HSE06 with spin–orbit coupling gives L21 Ru₂TiSn a undoped Seebeck coefficient (600 K) of 369 μV/K and a undoped Seebeck coefficient (900 K) of 255 μV/K.

r²SCAN gives hexagonal LaPO₄ a powder d of 0.00 pm/V and a largest d with pump and harmonic polarised alike of 0.00 pm/V.

r²SCAN gives Dy3GaO6 in Cmc21 a strongest infrared line of 319 cm-1, a strongest infrared line's intensity of 1505 km/mol, a total infrared intensity of 7117 km/mol and a highest polar longitudinal frequency of 687 cm-1.

PBEsol with spin–orbit coupling predicts that Ta₃Ga₂ in #127 has a plasma energy (a) of 2.9 eV and a plasma energy (c) of 4.7 eV.

HSE06 with spin–orbit coupling gives electrons in Cu2InAlS4 in I-4 a Seebeck coefficient at 300 K (doping 1e+18 per cm³) of -300 μV/K, a Seebeck coefficient at 300 K (doping 1e+19 per cm³) of -127 μV/K and a Seebeck coefficient at 300 K (doping 1e+20 per cm³) of -34 μV/K.

r2SCAN with spin–orbit coupling gives holes in GaAl4Sb5 in Imm2 (remark: The undoped crystal's own electrons and holes change the coefficient by 10 μV/K or more up to 10¹⁸ per cm³ at 900 K, and the second set's often at heavier doping and lower temperature too. Those values hang on the gap, and on giving electrons and holes the same relaxation time. r2SCAN usually makes a gap too narrow. HSE06 gives these bands a gap of 1.38 eV) a Seebeck coefficient at 900 K (doping 1e+18 per cm³) of 574 μV/K, a Seebeck coefficient at 900 K (doping 1e+19 per cm³) of 390 μV/K, a Seebeck coefficient at 900 K (doping 1e+20 per cm³) of 206 μV/K and a Seebeck coefficient at 900 K (doping 1e+21 per cm³) of 82 μV/K.

r2SCAN+U with spin–orbit coupling gives electrons as charge carriers in beta-CoO₂H a Seebeck coefficient at 600 K (doping 1e+18 per cm³) of -782 μV/K, a Seebeck coefficient at 600 K (doping 1e+19 per cm³) of -584 μV/K, a Seebeck coefficient at 600 K (doping 1e+20 per cm³) of -386 μV/K and a Seebeck coefficient at 600 K (doping 1e+21 per cm³) of -199 μV/K.

r2SCAN+U+rVV10 gives alpha-VTeO₄ in #14 a highest phonon frequency of 1014 cm-1, a highest longitudinal phonon frequency at gamma of 990 cm-1, a mean phonon frequency of 387 cm-1, a Debye temperature of the mean phonon frequency of 743 K, a widest phonon gap of 80 cm-1 and a zero point energy of 72.0 meV/atom.

r2SCAN with spin–orbit coupling gives Ba₃SrCa₂Te₆ in #12 a undoped Seebeck coefficient (best conducting, 900 K) of -289 μV/K, a undoped Seebeck coefficient (second, 900 K) of -287 μV/K and a undoped Seebeck coefficient (third, 900 K) of -276 μV/K.

r²SCAN predicts that HfIrSn in #189 has a percent change of axes for 1 percent of volume (a) of 0.26 and a percent change of axes for 1 percent of volume (c) of 0.47.

r²SCAN gives Ca3Cu2Zn2As4 in P-3m1 (at 300 K) a cubic forces at classical thermal displacements percent of harmonic of 22, a four phonon percent of heat carrying phonons scattering of 7 and a tunnelling percent of conductivity of 4.

r2SCAN+rVV10 predicts that SiAs₄Se₈ in #216 has a vibrational free energy (50 K) of 26 meV/atom, a vibrational free energy (100 K) of 21 meV/atom, a vibrational free energy (200 K) of -3 meV/atom, a vibrational free energy (298 K) of -38 meV/atom, a vibrational free energy (600 K) of -189 meV/atom and a vibrational free energy (1000 K) of -449 meV/atom.

r²SCAN predicts that MgZr(BO3)2 in R-3 (remark: without LO-TO splitting) has a highest zone-center phonon of 1236 cm⁻¹.

r2SCAN+U and HSE06 predicts that Mn₃SnO₈ in #186 has a highest polar longitudinal frequency of 782 cm-1.

r²SCAN predicts that Mg₅CdS₆ in #12 (temperature: 300 K) has a frequency below which heat is carried (50%) of 60 cm-1 and a frequency below which heat is carried (90%) of 232 cm-1.

HSE06 with spin–orbit coupling predicts that ThOs₄As₁₂ in #204 has a undoped Seebeck coefficient with scattering by density of states (600 K) of 538 μV/K and a undoped Seebeck coefficient with scattering by density of states (900 K) of 360 μV/K.